When a neutral Au-on-Sc antisite in ScNi2Au (P4/mmm) (32-atom cell, from the pure elements) is calculated with HSE06 hybrid DFT (remark: doubtful: it includes the strain energy of another functional's geometry), the E_f is 2.19 eV.